DFT results

Task: estimate the DFT-r2SCAN result for Be2AlVN4 (space group Pc).
Answer: formation energy from the elements -1.2 eV per atom

Task: estimate the RPBE against the same mixture result for cubic Co7Ge (space group No. 229) (compare: mixture).
Answer: energy above the competing-phase mixture (RPBE) 81 meV atom⁻¹

Task: estimate the r²SCAN+rVV10 result for trigonal LiC6I (space group No. 156).
Answer: formation energy from the elements -0.3 eV per atom

Q: What does r²SCAN+U+rVV10 give for monoclinic MnW2I8 (space group No. 12)?
A: The formation energy from the elements is -0.3 eV per atom.

Task: estimate the HSE06+D3 result for Li2NbSe2Br (space group P63/mmc).
Answer: volume 17 Å³ per atom

Q: What does r²SCAN+U give for orthorhombic FeHfO3 (space group No. 62)?
A: The volume is 10 Å³ per atom.

Task: estimate the r²SCAN+D4 result for monoclinic zirconium(II) chloride (space group No. 12).
Answer: net magnetization 0.0 Bohr magnetons per atom

Q: What does DFT-r2SCAN give for Ba2PtAlSi2 (space group P-6m2)?
A: The volume is 27 Å³ per atom.

Q: What does r²SCAN+rVV10 give for monoclinic dichromium pentafluoride (space group No. 15)?
A: The density is 3.81 g/cm^3, the formation energy with respect to competing phases is 38 meV atom⁻¹ and the cohesive energy per atom is 4.65 eV per atom.

Task: estimate the r²SCAN+rVV10 result for orthorhombic lanthanum yttrium sulfide (space group No. 36).
Answer: formation energy from the elements -2.4 eV per atom

Task: estimate the DFT-PBE result for rhombohedral KInO2 (space group No. 166).
Answer: volume 15 Å³ per atom

Q: What does DFT-r2SCAN give for hexagonal ThPa2Hf2P5 (space group No. 194)?
A: The net magnetization is 0.0 Bohr magnetons per atom.

Q: What does DFT-r2SCAN give for trigonal trilithium bismuthide (space group No. 156)?
A: The volume is 20 Å³ per atom.

Task: estimate the DFT-PBE result for tetragonal ZrAu4 (space group No. 87).
Answer: density 15.86 g/cm^3, formation energy with respect to competing phases 10 meV atom⁻¹, cohesive energy per atom 4.11 eV per atom and electronic DOS g(EF) 0.33 per eV per atom

Q: What does r²SCAN+rVV10 give for Sr2ScRuO6 (space group P21/c)?
A: The formation energy from the elements is -2.8 eV per atom.

Q: What does DFT-r2SCAN give for tetragonal BaZn2P2 (space group No. 139)?
A: The modulus of rigidity is 33.2 GPa and the E is 84 GPa.